Simulation summary

A P interstitial (P_i) in C-type yttria was studied in DD-RSH-CAM (remark: a lower state may be missing; an unsure finite-size correction; the host's gap may be too wide; this method missed its lab check), where its transition level above valence band (+5/+3) equals 3.63 eV and its transition level below conduction band (+5/+3) equals 3.45 eV. Within HSE06, an O self-interstitial (O_i) in α-quartz silica (spin state with total moment 1 μB for defect charge +1 and 0 μB for defect charge 0, metastable form of the defect at charge +1) is found to have a transition level above valence band (+1/0) of 1.11 eV and a transition level below conduction band (+1/0) of 6.71 eV. S on O's site in rutile SnO2 (space group P42/mnm) was studied in HSE06 (remark: an unsure finite-size correction; the host's gap may be too narrow), where its transition level above valence band (+6/+4) equals 1.05 eV and its transition level below conduction band (+6/+4) equals 1.82 eV. Within dielectric-dependent range-separated hybrid r2SCAN, Rh on Mo's site in free-standing monolayer 2H-MoS2 (remark: such values missed their lab check) is found to have a transition level above valence band (+2/+1) of 0.15 eV, a transition level below conduction band (+2/+1) of 2.61 eV, a transition level relative to the vacuum level (+2/+1) of -6.51 eV, a transition level above valence band (+1/0) of 1.07 eV, a transition level below conduction band (+1/0) of 1.68 eV and a transition level relative to the vacuum level (+1/0) of -5.59 eV. B on the W site (BW) in 2H-tungsten disulfide (space group P63/mmc) was studied in DD-RSH-CAM (remark: this method missed its lab check), where its transition level above valence band (0/-1) equals 0.39 eV, its transition level below conduction band (0/-1) equals 1.23 eV, its transition level above valence band (-1/-2) equals 1.13 eV and its transition level below conduction band (-1/-2) equals 0.49 eV. Sb on the Zr site (SbZr) in HZO (space group P21) (ordered phase of the alloy) was studied in DD-RSH-CAM (remark: this method missed its lab check), where its transition level above valence band (+1/-1) equals 3.99 eV and its transition level below conduction band (+1/-1) equals 2.76 eV. Substitutional Cr (CrGe) in germanium (total magnetic moment 3 μB for q = -1 and 4 μB for q = -2) was studied in r2SCAN (remark: one charge would lose its carrier to a band; this level is far from its measurements; this method missed its lab check), where its transition level above valence band (-1/-2) equals 0.67 eV and its transition level below conduction band (-1/-2) equals -0.23 eV. When Ge (Fd-3m) is measured, the defect level above the valence band is 0.12 eV (for Cr, acceptor, second ionization level (E2)) and the defect level below the conduction band is 0.364 eV (single crystal, for Cr, substitutional, acceptor, 2-/3-, apparent activation energy, DLTS). In on Si's site in beta-Si3N4 (space group P63/m) was studied in HSE06 (remark: a charge may not be stable; a lower state may be missing; the carriers may be the host's own; the host's gap may be too narrow; not checked against measurements), where its transition level above valence band (-1/-3) equals 5.47 eV and its transition level below conduction band (-1/-3) equals 0.30 eV.